formula; space group; functional; theoretical energy band gap [eV]
LaAgTiO4; P4/nmm; HSE; 2.98